Computed values

PBEsol run on TaNi4Al5 (space group P4/mmm) finished: lowest optical phonon at the zone centre (negative if imaginary) = 78.11 cm⁻¹
PET-OMAD-S (machine-learned potential) run on SrMg2Rh (space group Cmcm) finished: lowest optical phonon at the zone centre (negative if imaginary) = 66.01 cm⁻¹
PBEsol run on Rh2AsSb (space group P2_1/c) finished: lowest optical phonon at the zone centre (negative if imaginary) = 68.41 cm⁻¹
PET-OMat-S (machine-learned potential) run on Pt5Ru3 (space group P4/mmm) finished: lowest optical phonon at the zone centre (negative if imaginary) = 45.14 cm⁻¹
PBEsol run on Al5Co2Hf (space group I4/mmm) finished: lowest optical phonon at the zone centre (negative if imaginary) = 135.1 cm⁻¹
MACE-MPA-0 (machine-learned potential) run on Sn2AuPd8 (space group Immm) finished: lowest optical phonon at the zone centre (negative if imaginary) = 55.32 cm⁻¹
PBEsol run on Pt6Cu5Sb (space group Immm) finished: lowest optical phonon at the zone centre (negative if imaginary) = 65.56 cm⁻¹
PET-OMat-S (machine-learned potential) run on In3Ni7 (space group C2/m) finished: lowest optical phonon at the zone centre (negative if imaginary) = 78.80 cm⁻¹
SevenNet-0 (machine-learned potential) run on Zr2PdSi2 (space group Immm) finished: lowest optical phonon at the zone centre (negative if imaginary) = 97.56 cm⁻¹
PET-OMat-S (machine-learned potential) run on HgBaKSb (space group F-43m) finished: lowest optical phonon at the zone centre (negative if imaginary) = 41.23 cm⁻¹
PET-MAD-S 1.6 (machine-learned potential) run on SnMg2SrSi (space group I4mm) finished: lowest optical phonon at the zone centre (negative if imaginary) = 98.31 cm⁻¹
PBEsol run on MoCrCN (space group P3m1) finished: lowest optical phonon at the zone centre (negative if imaginary) = 234.3 cm⁻¹
PET-OMat-S (machine-learned potential) run on Co8Mo (space group I4/mmm) finished: lowest optical phonon at the zone centre (negative if imaginary) = 147.4 cm⁻¹
PET-OMat-S (machine-learned potential) run on ZnZr2N (space group R-3m) finished: lowest optical phonon at the zone centre (negative if imaginary) = 118.2 cm⁻¹
optB88-vdW run on LuTlPo2 (space group R-3m) finished: lowest optical phonon at the zone centre (negative if imaginary) = 41.67 cm⁻¹
SevenNet-0+D3(BJ) (machine-learned potential) run on CuCa2F8 (space group C2/m) finished: lowest optical phonon at the zone centre (negative if imaginary) = -34.18 cm⁻¹
PBEsol run on MnMoV2 (space group Fm-3m) finished: lowest optical phonon at the zone centre (negative if imaginary) = 251.1 cm⁻¹
PBEsol run on Co5Mo (space group P-62m) finished: lowest optical phonon at the zone centre (negative if imaginary) = 177.3 cm⁻¹
SevenNet-l3i5 (machine-learned potential) run on InBi2O4F (space group C2/m) finished: lowest optical phonon at the zone centre (negative if imaginary) = 54.05 cm⁻¹
PBEsol run on AuGeP2 (space group I-42d) finished: lowest optical phonon at the zone centre (negative if imaginary) = 50.48 cm⁻¹
SevenNet-l3i5 (machine-learned potential) run on LaRhSiN (space group P4/nmm) finished: lowest optical phonon at the zone centre (negative if imaginary) = 31.01 cm⁻¹
MACE-MPA-0 (machine-learned potential) run on CrMn2GeN (space group I4/mcm) (remark: doubtful) finished: lowest optical phonon at the zone centre (negative if imaginary) = 58.85 cm⁻¹
PBEsol run on Pt3Co (space group P4/mmm) finished: lowest optical phonon at the zone centre (negative if imaginary) = 85.57 cm⁻¹
PET-OMAD-S (machine-learned potential) run on Ta3TiVC5 (space group I4mm) finished: lowest optical phonon at the zone centre (negative if imaginary) = 85.57 cm⁻¹